Calculations on Co2SnGe (P21/c) with r2SCAN yield an imaginary dielectric function ε2 (interband only) at 0.5 eV of 37, an imaginary dielectric function ε2 (interband only) at 0.75 eV of 30, an imaginary dielectric function ε2 (interband only) at 1 eV of 26, an imaginary dielectric function ε2 (interband only) at 1.25 eV of 25, an imaginary dielectric function ε2 (interband only) at 1.5 eV of 22 and an imaginary dielectric function ε2 (interband only) at 2 eV of 15.

With r2SCAN, we obtain for rhombohedral Ag2GaBi (R-3m) an imaginary dielectric function ε2 (interband only) at 0.5 eV of 46, an imaginary dielectric function ε2 (interband only) at 0.75 eV of 48, an imaginary dielectric function ε2 (interband only) at 1 eV of 43, an imaginary dielectric function ε2 (interband only) at 1.25 eV of 38, an imaginary dielectric function ε2 (interband only) at 1.5 eV of 30 and an imaginary dielectric function ε2 (interband only) at 2 eV of 16.

With r2SCAN, we obtain for rhombohedral V2IrN (R3m) an imaginary dielectric function ε2 (interband only) at 3 eV of 21 and an imaginary dielectric function ε2 (interband only) at 5 eV of 9.0.

Calculations on MgZn3Ga (P21/m) with r2SCAN yield an imaginary dielectric function ε2 (interband only) at 0.5 eV of 72, an imaginary dielectric function ε2 (interband only) at 0.75 eV of 82, an imaginary dielectric function ε2 (interband only) at 1 eV of 69, an imaginary dielectric function ε2 (interband only) at 1.25 eV of 67, an imaginary dielectric function ε2 (interband only) at 1.5 eV of 59 and an imaginary dielectric function ε2 (interband only) at 2 eV of 43.